Calculated properties

* YRhB2 (Pnma): r2SCAN heat of formation -0.78 eV atom⁻¹